First-principles data

orthorhombic Mg4CdIn (Amm2) | DFT-r2SCAN | magnetic moment per atom 0.00 Bohr magnetons per atom
orthorhombic Te2SO7 (Pmn21) | at 0 K, r²SCAN+rVV10 | max. clamped EO coefficient r_ij 9.31 pm/V | maximum clamped electro-optic figure of merit n³r 70.9 pm/V | clamped (n³r/ε)_max with ε along the field 4.54 pm/V
hexagonal Cs2Mo3S3 (P-6m2) | r²SCAN+rVV10 | maximum plasma energy ħω_p 3.77 eV | ω_p,max/ω_p,mid 5.5
tetragonal NaCu2NbS4 (P-42m) | r²SCAN+rVV10 | formation energy -0.86 eV/atom
triclinic CoCrF6 (P-1) | r²SCAN+U | max. atomic moment 3.14 Bohr magnetons | saturation magnetisation μ_0M_s 0.13 T | energy of the lowest non-ferromagnetic order relative to the ferromagnetic state -72 meV per magnetic atom
tetragonal MgF2 (I4/m) | r²SCAN+rVV10 | crystallographic density D_x 2.60 g/cm^3 | E_hull (compound itself excluded from the hull) 79 meV/atom | cohesive energy (E_coh) 4.99 eV/atom; vs experiment: MgF2 (P42/mnm): cohesive energy 4.91 eV per atom (heats of formation); MgF2 (sellaite, P42/mnm): density 3.15 g/cm³ (given as specific gravity)
tetragonal BaAl2Te4 (P4/nbm) | DD-r²SCANH with spin-orbit coupling | bandgap difference (lowest direct − fundamental, DD-r2SCANH) 0.00 eV
Ba2YTaO6 (Fm-3m) | r²SCAN+rVV10 | crystallographic density D_x 7.09 g/cm^3 | E_hull (compound itself excluded from the hull) -92 meV/atom | cohesive energy (E_coh) 6.97 eV/atom